DFT results

hydrogen grain boundary diffusion in fcc iridium at the Σ9 (114)[1-10] symmetric tilt GB | r²SCAN (remark: this method missed its lab check) | total activation energy for diffusion along [1-10] 0.12 eV | total activation energy for diffusion along [22-1] 1.03 eV | activation energy difference relative to bulk diffusion, along the easiest direction -0.18 eV | Q_gb,min − Q_bulk + E_seg -0.98 eV
Cl diffusion along the coincidence interface of Ir(111) with N-terminated wurtzite AlN(000-1), matched at 4:3 surface cells, rotated by 30°, AlN strained by 1% and 1% | PBEsol (remark: the same calculation in r2SCAN missed its lab check; an idealized interface) | total activation energy for diffusion along [-101] 1.50 eV | total activation energy for diffusion along [1-21] 1.50 eV | activation energy difference relative to bulk diffusion, along the easiest direction -1.97 eV | Q_gb,min − Q_bulk + E_seg -4.87 eV
S diffusion along the coincidence interface of Cu(001) with TiN(001), matched at 13:9 surface cells, rotated by 33.7°, TiN strained by 1.5% and 1.5% | r²SCAN (remark: this method missed its lab check; an idealized interface) | total activation energy for diffusion along [110] 0.91 eV | total activation energy for diffusion along [-110] 0.91 eV | activation energy difference relative to bulk diffusion, along the easiest direction -0.56 eV | Q_gb,min − Q_bulk + E_seg -2.06 eV
Zn diffusion along the coincidence-site-lattice interface between Cu(111) and Ti(0001), matched at 4:3 surface cells, rotated by 30°, Ti strained by -0.6% and -0.6% | RPBE (remark: the same calculation in r2SCAN missed its lab check; an idealized interface) | total activation energy for diffusion along [-101] 1.28 eV | total activation energy for diffusion along [1-21] 1.28 eV
C migration in bulk W | PBEsol (remark: the same calculation in r2SCAN missed its lab check) | activation energy for diffusion (including any defect formation energy) 1.56 eV
Zr diffusion in bulk Ru | r²SCAN (remark: this method missed its lab check) | activation energy for diffusion (including any defect formation energy) 4.75 eV
W diffusion along the coincidence interface of Mo(110) with β-Si3N4(0001), matched at 15:2 surface cells, rotated by 19.5°, Si3N4 strained by 3.6% and 1.5% | r²SCAN (remark: this method missed its lab check; an idealized interface) | total activation energy for diffusion along [-111] 4.08 eV | total activation energy for diffusion along [1-12] 4.08 eV | activation energy difference relative to bulk diffusion, along the easiest direction -0.63 eV | Q_gb,min − Q_bulk + E_seg -0.65 eV
F diffusion along the coincidence-site-lattice interface between Cu(111) and Ru(0001), matched at 13:12 surface cells, rotated by 16.1°, Ru strained by -2.7% and -2.7% | RPBE (remark: the same calculation in r2SCAN missed its lab check; an idealized interface) | total activation energy for diffusion along [-101] 1.10 eV | total activation energy for diffusion along [1-21] 1.10 eV | activation energy difference relative to bulk diffusion, along the easiest direction 0.07 eV | Q_gb,min − Q_bulk + E_seg -0.32 eV
In diffusion along the coincidence interface of Ir(111) with O-terminated α-quartz SiO2(0001), matched at 13:4 surface cells, rotated by 13.9°, SiO2 strained by -0.4% and -0.4% | PBEsol (remark: the same calculation in r2SCAN missed its lab check; an idealized interface; metastable, as the host can rebuild around the defect; may depend on the cell's width) | total activation energy for diffusion along [-101] 1.89 eV | total activation energy for diffusion along [1-21] 1.89 eV | activation energy difference relative to bulk diffusion, along the easiest direction -2.39 eV | Q_gb,min − Q_bulk + E_seg -4.46 eV
bulk diffusion of oxygen in bcc molybdenum | RPBE (remark: the same calculation in r2SCAN missed its lab check; the path in the bulk is nearly flat, and its top is unsure) | activation energy for diffusion (including any defect formation energy) 0.10 eV
S diffusion along the coincidence interface of Rh(111) with Ti-terminated TiN(111), matched at 16:13 surface cells, rotated by 13.9°, TiN strained by -0.4% and -0.4% | PBEsol (remark: the same calculation in r2SCAN missed its lab check; an idealized interface; may depend on the cell's width) | total activation energy for diffusion along [-101] 2.86 eV | total activation energy for diffusion along [1-21] 2.86 eV | activation energy difference relative to bulk diffusion, along the easiest direction 0.36 eV | Q_gb,min − Q_bulk + E_seg -0.50 eV
antimony grain-boundary diffusion along the CSL Σ5 (210)[001] symmetric tilt boundary in face-centred cubic rhodium | RPBE (remark: the same calculation in r2SCAN missed its lab check) | total activation energy for diffusion along [001] 1.82 eV | total activation energy for diffusion along [1-20] 2.36 eV | activation energy difference relative to bulk diffusion, along the easiest direction -1.30 eV | Q_gb,min − Q_bulk + E_seg -2.01 eV
hydrogen diffusion in bulk face-centered cubic copper | r²SCAN (remark: this method missed its lab check) | activation energy for diffusion (including any defect formation energy) 0.36 eV
N diffusion along the coincidence interface of Cu(111) with β-Si3N4(0001), matched at 9:1 surface cells, rotated by 0°, Si3N4 strained by -0.3% and -0.3% | RPBE (remark: the same calculation in r2SCAN missed its lab check; an idealized interface) | total activation energy for diffusion along [-101] 1.96 eV | total activation energy for diffusion along [1-21] 1.96 eV | activation energy difference relative to bulk diffusion, along the easiest direction 1.10 eV | Q_gb,min − Q_bulk + E_seg -0.66 eV
P migration along the coincidence-lattice interface of Ir(111) with Si-terminated 3C-SiC(111), matched at 4:3 surface cells, rotated by 30°, SiC strained by 1.9% and 1.9% | PBEsol (remark: the same calculation in r2SCAN missed its lab check; an idealized interface) | total activation energy for diffusion along [-101] 3.06 eV | total activation energy for diffusion along [1-21] 3.06 eV | activation energy difference relative to bulk diffusion, along the easiest direction 0.48 eV | Q_gb,min − Q_bulk + E_seg -0.67 eV
O diffusion along the coincidence interface of Cu(111) with Al-terminated wurtzite AlN(0001), matched at 13:9 surface cells, rotated by 13.9°, AlN strained by -2.2% and -2.2% | RPBE (remark: the same calculation in r2SCAN missed its lab check; an idealized interface) | total activation energy for diffusion along [-101] 0.65 eV | total activation energy for diffusion along [1-21] 0.65 eV | activation energy difference relative to bulk diffusion, along the easiest direction 0.19 eV | Q_gb,min − Q_bulk + E_seg -2.38 eV
Ag diffusion along the Rh(111)/Al-terminated α-Al2O3(0001) coincidence interface, matched at 3:1 surface cells, rotated by 30°, Al2O3 strained by -2.2% and -2.2% | RPBE (remark: the same calculation in r2SCAN missed its lab check; an idealized interface; the cell's two interfaces act on each other across the thin layer) | total activation energy for diffusion along [-101] 1.84 eV | total activation energy for diffusion along [1-21] 1.84 eV | activation energy difference relative to bulk diffusion, along the easiest direction -1.37 eV | Q_gb,min − Q_bulk + E_seg -1.75 eV